BeZn3S4 (I-42m), (100) surface, 7.8 Å film by vdW-DF2 → electron affinity (EA) 5.7 eV
HgCr2O4 (I41/amd), neutral Hg vacancy, 28-atom cell by PBEsol+DMFT → largest local d moment surviving at long times in the paramagnet 2.931 Bohr magnetons, maximum instantaneous local moment of a d shell 3.074 Bohr magnetons
SrH12O6Cl2 (P321), point defect Te_Cl, 1 in 4 by HSE06 → substitution energy E_sub 3.3 eV
Sr5MgIn4, (110) slab, about 9 Å thick, with Hg for the outermost In by LDA → workfunction 3.0 eV
Cr3C2 (Cmcm), Sn substituting for Cr (site 1 of 2), 1 in 18 by WC → mean density of states in a window of roughly ±0.4 eV centred on EF 0.764 states/eV per atom
InSe2 (C2/m), atomically thin sheet, 2 layers by rVV10 → energy of cleavage 0.4 J/m^2
calcium manganese pyrophosphate (P-1) by PBEsol+DMFT → largest local d moment surviving at long times in the paramagnet 4.873 Bohr magnetons, maximum instantaneous local moment of a d shell 4.885 Bohr magnetons
Ti5Si (Cmmm) by r2SCAN → E_f -0.3 eV/atom
Li2TlCl3 (Immm) by LDA → CBM effective mass 0.56 mₑ
HfPd8Al2 (Immm), (001) facet, 12.2 Å film by r2SCAN → workfunction 4.7 eV
Ta3Ni4 (I4/mmm) by SOGGA (remark: doubtful: it includes the strain energy of another functional's geometry) → E_f -0.3 eV/atom
BaSrSi (Pnma), (100) facet, 8.4 Å film by r2SCAN → surface formation energy 0.5 J/m^2
ScHfZr2 (P4/mmm), point defect Ta_Hf, 1 in 8 by mBEEF → mean density of states in a window of roughly ±0.4 eV centred on EF 1.395 states/eV per atom
Mo5Ag (C2/m) by BEEF-vdW (remark: doubtful: it includes the strain energy of another functional's geometry) → E_f 0.3 eV/atom
PdSnS (Pca21) by r2SCAN → atomic volume 20 Å³/atom
Ta3Te4 (P63/m) by PET-OMat-S (machine-learned potential) → atomic volume 26 Å³/atom
δ-Pd2Al3 (P-3m1), point defect Cu_Al (11-fold site), 16.7% Cu by PBEsol → mean density of states in a window of roughly ±0.4 eV centred on EF 0.351 states/eV per atom
cesium uranate (I4/mmm), (100) facet, 4.4 Å film by HSE06 → IP 4.5 eV
teepleite (Na2H4BO4Cl) by mBEEF → E_f -1.7 eV/atom
RuPt2Al4 (R-3m), point defect Ag_Pt, 1 in 8 by LDA (remark: doubtful) → mean density of states in a window of roughly ±0.4 eV centred on EF 0.224 states/eV per atom
Ge2Si2C (Cm) by r2SCAN → E_f 0.3 eV/atom
RbTiSe2, (001) film, about 8 Å thick (on the ordered crystal's own axes), with Te for the outermost Se by r2SCAN → magnetic moment 0.2 Bohr magnetons per atom
SrTa4O11 (P6322), point defect Hf_Ta (site 2 of 2), 1 in 8 by LDA → net spin magnetization integrated over the cell 1.001 Bohr magnetons, max. atomic spin moment ms 0.339 Bohr magnetons
Hf2ZrSnS8 (C2/m), atomically thin sheet, 2 layers by BEEF-vdW → electron affinity (EA) 5.8 eV
zirconium titanate (Pmn21) by mBEEF → atomic volume 13 Å³/atom
ZrIr (Cmcm), (001) facet, 6.5 Å film by PBEsol → mean density of states in a window of roughly ±0.2 eV centred on EF 0.662 states/eV per atom
hexagonal BTO, point defect Cu_Ti (site 1 of 2), 1 in 6 by PBEsol+DMFT → largest local d moment surviving at long times in the paramagnet 0.432 Bohr magnetons, maximum instantaneous local moment of a d shell 0.936 Bohr magnetons
CrGaB2O6 (R-3), point defect V_Ga×, 40-atom cell by r2SCAN → net spin magnetization integrated over the cell 9 Bohr magnetons, max. atomic spin moment ms 2.857 Bohr magnetons
Ga3Al3P4As2 (Cm), point defect Ga_As× (site 2 of 2), 36-atom cell by optB88-vdW (remark: doubtful: the moment doesn't fit the electron count, so bands are partly filled on this k-mesh) → net spin magnetization integrated over the cell 0.820 Bohr magnetons, max. atomic spin moment ms 0.139 Bohr magnetons
MnFeAl2 (Cmcm), (110) facet, 12.2 Å film by r2SCAN (remark: doubtful) → theoretical band-gap energy 0.0 eV
NiAs-type AlAs (P63/mmc), Fe substituting for Al, 1 in 18 by rMS-RPBEl (remark: doubtful: it includes the strain energy of another functional's geometry) → substitution energy E_sub 1.0 eV
Ti2Cr2C3N (R-3m), (11-20) surface, 5.9 Å film by HISS → theoretical band-gap energy 0.0 eV